Computed values

formula & symmetry & theory & remark & bulk over shear modulus & longitudinal sound speed [km/s] & transverse sound speed [km/s] & mean sound speed [km/s] & Debye temperature [K] & minimum lattice thermal conductivity [W/(m K)] \\
\hline
Hf$_3$Ir$_2$Zn$_3$ & P$\bar{6}$2m & DFT (r2SCAN) & metallic, and in good metals electrons carry most of the heat & 3.12 & 3.91 & 1.85 & 2.08 & 238 & 0.62 \\